Calculated properties

Crystal & Symmetry & Case & Theory & Result \\
\hline
Cu2 Y1 & P6/mmm & - & r2SCAN meta-GGA & D$_{calc}$ 6.57 g/cc; energy relative to competing phases 9 meV atom⁻¹; atomization energy per atom 4.21 eV per atom; DOS at the Fermi level 0.51 per eV per atom \\
Si12O23 & P1 & - & r2SCAN meta-GGA & V/N 15 Å3/atom \\
Lu1 Pd2 Sc1 & Fm$\bar{3}$m & wavelength: 633, thickness: 10 & PBEsol, from the optical spectrum & ħω_p (Drude) 6.43 eV \\
Cl1 I1 Zr1 & C2/m & - & r2SCAN+rVV10 & E$_f$ -1.5 eV per atom \\